DFT results

We ran DFT-PBE on Ga$_2$MgAs$_2$ [R$\bar{3}$m, rhombohedral] and found that its elastic stiffness constant C$_{33}$ is 107.4 GPa and its elastic stiffness constant C$_{44}$ is 25.50 GPa. We ran DFT-PBEsol on MnCo$_3$Fe$_4$ [Im$\bar{3}$m, cubic] and found that its elastic stiffness constant C$_{44}$ is 140.1 GPa and its maximum atom-resolved spin moment is 2.569 μ_B. When Fe$_4$STe$_3$ [Pmm2, orthorhombic] (+2% (100) biaxial strain) is calculated with DFT (r2SCAN), the average DOS within approximately ±0.2 eV of the Fermi level is 0.634 states/eV per atom, the near-E$_F$ spin polarization is 15.60 % and the maximum atom-resolved spin moment is 2.630 μ_B. When WCr3O12 [Pm] (+3% biaxial strain in the (001) plane, other dimensions held) is calculated with rVV10, the average nearest-neighbour interatomic distance is 1.698 angstrom, the shortest bond length from W to its first coordination sphere is 1.721 angstrom and the longest W bond length in the first coordination shell is 1.944 angstrom. When ZnCd$_2$CaO$_4$ [P3m1, trigonal] is calculated with SevenNet-l3i5 (machine-learned potential), the G$_H$ is 20.50 GPa, the aggregate Young's modulus Y (VRH) is 57.32 GPa, the elastic stiffness constant C$_{11}$ is 122.4 GPa, the elastic stiffness constant C$_{12}$ is 78.60 GPa, the elastic stiffness constant C$_{13}$ is 77.87 GPa and the elastic stiffness constant C$_{33}$ is 130.5 GPa. When TiN (uniaxially strained by +1.5% along [111]) is calculated with DFT (LDA), the average DOS within approximately ±0.2 eV of the Fermi level is 0.401 states/eV per atom, the mean magnitude of the group velocity on the Fermi surface is 7.280 10⁵ m/s, the E(ε) − E(0) is 2.805 meV/atom and the applied uniaxial stress (σ > 0 for tension) is 6.720 GPa. We ran WC on a sheet of PbSeO3 (+3% biaxial strain in its plane) and found that its average electron effective mass is 1.01 m₀. We ran hybrid DFT (HSE06) on an isolated sheet of GeBi$_2$SeTe$_3$ and found that its computed lowest direct band-gap energy E$_{dir}$ is 0.833 eV.